Calculated properties

Ca2Sn3O8(3 1 -1) (space group C2/m) | r2SCAN | surface energy: 0.98 J/m2